1. LiPdAu2O4 (P42/mmc): HSE06 theoretical bandgap 0.0 eV
2. Ag8Mg15HgGa8Te32 (I-4, No. 82): HSEsol theoretical bandgap 2.0 eV
3. CaTi(BO3)2 (R-3, No. 148): DD-RSH-CAM theoretical bandgap 6.8 eV
4. Ag8Cd16Al7SbS32 (I-42m, No. 121): HSEsol theoretical bandgap 1.4 eV
5. MgHgF4 (Cmc21): HSE06 theoretical bandgap 3.9 eV
6. CuMg2GaSe4 (I-42m, No. 121): r2SCAN+rVV10 theoretical bandgap 1.4 eV
7. BaSrYWO6 (P-1, No. 2): HSE06 theoretical bandgap 0.4 eV
8. PrAsO3 (P21/m): HSE06 (remark: 4f levels left out) theoretical bandgap 3.9 eV